According to PET-MAD-S 1.6 (machine-learned potential), ordered Sr$_{0.5}$Ca$_{0.5}$Ag$_2$Al$_2$ in Imma has a modulus of rigidity (Hill average) of 21.82 GPa, a Hill Young's modulus E$_H$ of 58.59 GPa, a Γ-point frequency of the computational cell's topmost phonon branch of 269.8 cm-1, a ΔH$_{mix}$ relative to SrAg$_2$Al$_2$ (P4/nmm) and CaAg$_2$Al$_2$ (P4/nmm) of 2.939 meV atom⁻¹, a Poisson's ratio (Voigt–Reuss–Hill average) of 0.342 and a polycrystalline longitudinal sound velocity of 4.194 km/s. According to r2SCAN, a neutral vacancy on the P sublattice (V$_\text{P}$) in SrNi$_6$P$_2$ in P4/mmm (supercell of 36 atoms) has an average DOS within approximately ±0.4 eV of the Fermi level of 0.935 states/eV per atom, a spin polarization around the Fermi energy of -35.12 %, a total spin moment m$_s$ of the cell of 8.986 Bohr magnetons and a largest atomic spin magnetic moment of 0.925 Bohr magnetons. According to optPBE-vdW, Li$_2$EuGeS$_4$ in I-42m has a net spin moment of 0.87 μB/atom. At the optPBE-vdW level, CoNiB$_2$ in Amm2 shows an average DOS within approximately ±0.4 eV of the Fermi level of 0.499 states/eV per atom and a ΔH$_{mix}$ relative to CoB (Cmcm) and NiB (Cmcm) of 4.484 meV atom⁻¹. According to LDA, Pb replacing Sn (Pb$_\text{Sn}$) (site 1 of 5) in Sn$_5$Ge$_2$Si$_5$ in P1 (site fraction 1/10) (remark: doubtful: it includes the strain energy of another functional's geometry) has a ΔE$_{sub}$ of 0.62 eV. According to r2SCAN, a neutral vacancy on the O sublattice (V$_\text{O}$) (next to 1 Hf and 2 Mn) in HfMnO$_4$ in P2/c (24-atom cell, chemical potentials of the pure elements) (remark: not the ground state) has an energy of formation of 3.58 eV. According to PET-MAD-S 1.6 (machine-learned potential), Y$_3$InN in Pm-3m has a volume of 22.5 Å^3/atom. According to HSE06, the HfTa$_2$N(100) surface in P4/nmm (slab thickness = 9.8 Å) has an average DOS within approximately ±0.2 eV of the Fermi level of 0.584 states/eV per atom. At the r2SCAN level, Ag replacing Zn (Ag$_\text{Zn}$) (site 5 of 5) in CdZn$_5$S$_2$Se$_4$ in P1 (site fraction 1/10) shows a cell length a of 4.023 angstrom, a unit-cell edge length b of 6.938 angstrom, a lattice parameter c of 10.56 angstrom, an average bond length at the dopant site (4 nearest neighbors) of 2.553 angstrom and a ΔV$_{atom}$/V$_{atom}$ of 1.074 %. According to BLYP, the Pt$_3$In(100) surface in I4/mmm (slab thickness = 8.1 Å) has a vacuum work function of 4.74 eV. According to HSE06, the Sc$_2$Zr$_3$Zn$_2$(11-20) surface in R3m (slab thickness = 7.2 Å) (remark: doubtful: it includes the strain energy of another functional's geometry) has a γ$_{surf}$ of 1.61 J/m^2. According to PET-OMat-S (machine-learned potential), a neutral vacancy on the In sublattice (V$_\text{In}$) (site 2 of 3) in CoIn$_6$ in P4/mmm (In-rich limit, 28-atom supercell) has an energy of formation of 0.31 eV.